Simulation summary

[TASK] near-interface hydrogen interstitial in SiO2/4H-SiC(1-100), on the a-SiO2 side, 5.6 Å from interface 2, bonds to O: 1 at charge +1, 1 at charge -1 (remark: one site in one model; includes a wider rearrangement of the stack; its rebonding leaves an atom further out short of a bond; involves a charge that breaks a bond of the interface's own; the H stays a proton, with its electrons on the stack's own atoms; not converged with the cell's size; its depth differs with its charge; the same calculation in HSE06 missed its lab check): effective correlation energy U (charge 0) = -3.18 eV
[HISS] O vacancy in the vicinity of the a-SiO2/a-La2O3 interface, z = 2.4 Å into a-La2O3 (z = 0 at interface 1), bonding neighbors: 3 La (remark: one site in one model; a lower structure may be missing; the same calculation in HSE06 missed its lab check): effective correlation energy U (charge +1) = 0.73 eV
[r2SCAN meta-GGA] interstitial O near the interface of Al2O3 on GaN(0001), 0.1 Å into the amorphous Al2O3 from interface 2, the N face, (000-1), of GaN against Al2O3, bonded to 3 Al at charge 0, bonded to 3 Al at charge -2 (remark: one site in one model; includes a wider rearrangement of the stack; the defect moves or rebonds away from this site; not converged with the cell's size; its depth differs with its charge; the same calculation in HSE06 missed its lab check): effective correlation energy U (charge -1) = -0.42 eV
[HISS] V_Ga near the interface of an Al2O3 layer on the As-terminated In0.5Ga0.5As(001) surface, 5.4 Å deep in In0.5Ga0.5As, measured from interface 1 (upper As-terminated (001) face of In0.5Ga0.5As against Al2O3), 4 As neighbours (remark: one site in one model; the defect moves or rebonds away from this site; not converged with the cell's size; the same calculation in HSE06 missed its lab check): effective correlation energy U (charge +1) = 1.23 eV, effective correlation energy U (charge 0) = -0.50 eV, effective correlation energy U (charge -1) = 0.16 eV
[r2SCAN meta-GGA] an O vacancy near the interface of SiO2 on the polar faces of Al0.25Ga0.75N, 4.1 Å into the amorphous SiO2 from interface 2, the N face, (000-1), of Al0.25Ga0.75N against SiO2, at a site bonded to 2 Si (remark: one site in one model; the same calculation in HSE06 missed its lab check): effective correlation energy U (charge +1) = 0.02 eV
[r2SCAN meta-GGA] O-vacancy defect near the interface between GeO2 and Ge(111), z = 0.6 Å into a-GeO2 (z = 0 at interface 1), bonding neighbors: 2 Ge (remark: one site in one model; the same calculation in HSE06 missed its lab check): effective correlation energy U (charge 0) = 2.23 eV, effective correlation energy U (charge -1) = 0.07 eV
[HSE06 hybrid DFT] interstitial O near the a-Al2O3/a-InGaZn4O7 interface, 0.7 Å into the amorphous Al2O3 from interface 1, bonded to 1 Al + 3 Zn at charge +1, bonded to 1 Al + 1 Ga + 1 Zn at charge -2 (remark: one site in one model; the defect moves or rebonds away from this site; not converged with the cell's size; this method missed its lab check): effective correlation energy U (charge -1) = -0.33 eV
[TASK] O vacancy near the o-HfO2(100)/a-SiO2 interface, z = 5.7 Å into a-SiO2 (z = 0 at interface 1), bonding neighbors: 2 Si (remark: one site in one model; includes a wider rearrangement of the stack; not converged with the cell's size; the same calculation in HSE06 missed its lab check): effective correlation energy U (charge 0) = 2.65 eV, effective correlation energy U (charge -1) = 0.24 eV
[TASK] near-interfacial nitrogen vacancy in the SiO2/GaN(1-100) system, 1.7 Å into the GaN from interface 1, site bonded to 4 Ga (remark: one site in one model; includes a wider rearrangement of the stack; the same calculation in HSE06 missed its lab check): effective correlation energy U (charge -1) = 1.01 eV, effective correlation energy U (charge -2) = 0.45 eV
[r2SCAN meta-GGA] N_O in amorphous In-Ga-Zn-O (In:Ga:Zn = 3:1:2), first coordination shell of the O site before defect formation: Zn 1.93 Å, In 2.17 Å, Zn 2.22 Å, In 2.26 Å (remark: a learned potential made the glass; not checked against measurements, and a related check on crystals missed; a single hole may be bound too weakly; one site in one model; includes a lasting rearrangement of the glass): effective correlation energy U = 0.28 eV
[HISS] V_O near the amorphous-Al2O3/ZnO(11-20) interface, 5.6 Å into the ZnO from interface 2, site bonded to 4 Zn (remark: one site in one model; the same calculation in HSE06 missed its lab check): effective correlation energy U (charge +1) = -0.51 eV
[r2SCAN meta-GGA] C on the Si site near the interface of SiO2 on Si3N4, 1.8 Å deep in the a-SiO2 layer measured from interface 2, bonded to 1 N and 3 O (remark: one site in one model; includes a wider rearrangement of the stack; its depth differs with its charge; the same calculation in HSE06 missed its lab check): effective correlation energy U (charge -1) = -3.07 eV
[HISS] In_Hf near the a-HfO2/a-In3GaZn2O8 interface, z = 0.0 Å into a-In3GaZn2O8 (z = 0 at interface 1), bonding neighbors: 6 O (remark: one site in one model; involves a charge at which the stack's own anions bond to each other; the same calculation in HSE06 missed its lab check): effective correlation energy U (charge 0) = -0.98 eV
[HISS] Al vacancy near the interface of Al0.5Ga0.5N strained in-plane to the GaN(0001) lattice, in Al0.5Ga0.5N, 1.6 Å from interface 1 (GaN (0001), Ga face, against Al0.5Ga0.5N), 4 N first neighbours (remark: one site in one model; a broken-symmetry spin state; the same calculation in HSE06 missed its lab check): effective correlation energy U (charge 0) = 0.24 eV
[HISS] interstitial O near the interface of orthorhombic Hf0.5Zr0.5O2(100) on amorphous SiO2, 1.2 Å into the amorphous SiO2 from interface 1, bonded to 1 O + 1 Si at charge +2, bonded to 1 Hf + 1 Si at charge -2 (remark: one site in one model; not converged with the cell's size; the same calculation in HSE06 missed its lab check): effective correlation energy U (charge -1) = -0.67 eV
[HISS] boron interstitial (B_i) in the vicinity of the Si(001)–SiO2 interface (structural model 2), 0.6 Å into the Si from interface 1, bonded to 2 O + 1 Si at charge +1, bonded to 2 O + 1 Si at charge -1 (remark: one site in one model; includes a wider rearrangement of the stack; not converged with the cell's size; the same calculation in HSE06 missed its lab check): effective correlation energy U (charge 0) = 1.02 eV
[HSE06 hybrid DFT] Ge dangling bond with two Ge and one O back bonds near the Ge(001)/SiO2 interface, Ge side of interface 1, d = 0.6 Å (remark: one site in one model; this method failed its lab check on Si and SiC): effective correlation energy U (charge 0) = -0.11 eV
[TASK] interstitial H near the interface of amorphous Al2O3 on β-Ga2O3(-201), 0.2 Å into the β-Ga2O3 from interface 1, bonded to 1 O at charge +1, bonded to 3 Al at charge -1 (remark: one site in one model; includes a wider rearrangement of the stack; not converged with the cell's size; the same calculation in HSE06 missed its lab check): effective correlation energy U (charge 0) = -3.55 eV
[HSE06 hybrid DFT] As vacancy near the interface of In0.5Ga0.5As strained in-plane to the InP(001) lattice, In0.5Ga0.5As side of interface 1, d = 6.6 Å, NN = 2 Ga + 2 In (remark: one site in one model; not converged with the cell's size; this method missed its lab check): effective correlation energy U (charge 0) = -0.10 eV, effective correlation energy U (charge -1) = 0.48 eV
[HISS] Si vacancy near the interface of nitrided SiO2 on Si0.75Ge0.25(110) strained to Si, Si0.75Ge0.25 side of interface 1, d = 2.7 Å, NN = 2 Ge + 2 Si (remark: one site in one model; a nearby site is lower; a lower state of another sort isn't counted; the defect moves or rebonds away from this site; includes a wider rearrangement of the stack; its rebonding leaves an atom further out short of a bond; the same calculation in HSE06 missed its lab check): effective correlation energy U (charge -1) = 0.14 eV
[TASK] interstitial hydrogen near the interfaces of a HfO2/SiO2 bilayer dielectric on Si(110), d = 0.6 Å into Si from interface 1, upper SiO2/Si(110) face, 1-fold Si coordination for q = +1, 1-fold for q = -1 (remark: one site in one model; its depth differs with its charge; the same calculation in HSE06 missed its lab check): effective correlation energy U (charge 0) = -0.51 eV
[TASK] Zn_Hf near the a-HfO2/a-InGaZn4O7 interface, z = 1.0 Å into a-HfO2 (z = 0 at interface 2), bonding neighbors: 7 O (remark: one site in one model; includes a wider rearrangement of the stack; involves a charge at which the stack's own anions bond to each other; not converged with the cell's size; the same calculation in HSE06 missed its lab check): effective correlation energy U (charge +1) = 0.02 eV
[HSE06 hybrid DFT] W_Ga near the a-HfO2/a-InGa3Zn2O8 interface, z = 0.9 Å into a-InGa3Zn2O8 (z = 0 at interface 2), bonding neighbors: 4 O (remark: one site in one model; includes a wider rearrangement of the stack; not converged with the cell's size): effective correlation energy U (charge +2) = 0.85 eV
[r2SCAN meta-GGA] interstitial O in amorphous In-Ga oxide (In:Ga = 2:1), at a site where it rests at charge 0 as a peroxide ion, with O bonded to Ga at 2.14 Å, In at 2.24 Å, In at 2.44 Å, and O bonded to Ga at 2.05 Å, In at 2.23 Å, In at 2.40 Å, In at 2.63 Å (remark: a learned potential made the glass; not checked against measurements, and a related check on crystals missed; a single hole may be bound too weakly; one site in one model; a lower form of another sort isn't counted): effective correlation energy U = -0.12 eV
[TASK] interstitial C near the interface of Al2O3 on 4H-SiC(0001), 1.0 Å into the amorphous Al2O3 from interface 1, the Si face, (0001), of 4H-SiC against Al2O3, bonded to 1 O + 1 Si at charge +2, bonded to 1 Al + 1 H + 1 O + 1 Si at charge -2 (remark: one site in one model; includes a wider rearrangement of the stack; the defect moves or rebonds away from this site; not converged with the cell's size; the same calculation in HSE06 missed its lab check): effective correlation energy U (charge -1) = 0.37 eV
[TASK] interstitial H near the interface of Si3N4 on Si(001), 1.5 Å into the amorphous Si3N4 from interface 2, bonded to 1 N at charge +1, bonded to 1 Si at charge -1 (remark: one site in one model; the H stays a proton, with its electrons on the stack's own atoms; its depth differs with its charge; the same calculation in HSE06 missed its lab check): effective correlation energy U (charge 0) = -1.48 eV
[TASK] interstitial N near the interface of amorphous SiO2 on amorphous InGaZnO4, 1.8 Å into the amorphous InGaZnO4 from interface 2, bonded to 1 Ga + 2 O at charge +3, bonded to 1 In + 1 O + 1 Si + 1 Zn at charge -1 (remark: one site in one model; not converged with the cell's size; the same calculation in HSE06 missed its lab check): effective correlation energy U (charge +2) = -0.46 eV, effective correlation energy U (charge +1) = 1.26 eV
[HISS] near-interface Si vacancy in Al2O3/Si(001), 3.0 Å into the Si from interface 2, the lower (001) face of Si against Al2O3, at a site bonded to 4 Si (remark: one site in one model; includes a wider rearrangement of the stack; not converged with the cell's size; the same calculation in HSE06 missed its lab check): effective correlation energy U (charge -2) = 0.46 eV